First-principles data

r2SCAN meta-GGA run on SrMgIn6 (space group Fm-3m, cubic) finished: net magnetic moment μ = 0.00 μB per atom
r2SCAN meta-GGA run on β-ZrI2 (remark: or more) finished: maximum directional electron effective mass = 50 m0
HSE06, on the structure from r2SCAN run on willemite (Zn2SiO4) finished: high-frequency dielectric constant (HSE06) = 2.82
vdW-DF-cx run on Tl2ZnSe2S2 (space group C2) finished: theoretical density = 6.40 g cm⁻³
r2SCAN meta-GGA run on CaGaC3 (space group P6/mmm, hexagonal) finished: solar absorptance αs (flat surface) = 54 %, plasmonic FOM (−Re ε/Im ε) at 532 nm = 0.01, reflectance at 532 nm = 45 %, daylight transmittance at a film thickness of 10 nm = 30 %
r2SCAN+rVV10 run on As2O2S (space group P21212) finished: enthalpy of formation = -0.86 eV/atom
r2SCAN meta-GGA run on Pb2B2O5 (space group P-1, triclinic) finished: static dielectric constant = 24.4
HSE06 with spin-orbit coupling where it matters run on LiBeSb (space group F-43m) finished: electron effective mass m* = 0.43 m0